DFT results

tetragonal ordered Zr0.5Ti0.5O2 (space group I4_1/a)
functional: PET-MAD-S 1.6 (machine-learned potential)
remark: doubtful: the cell and its end members may not have kept one structure
enthalpy of mixing ΔH_mix from the P42/nmc end members ZrO2 and TiO2: -62.27 meV atom⁻¹

tetragonal ordered Zr0.25Ti0.75O2 (space group I-42m)
functional: PBE
remark: doubtful: it includes the strain energy of another functional's geometry
enthalpy of mixing ΔH_mix from the P42/nmc end members ZrO2 and TiO2: -9.690 meV atom⁻¹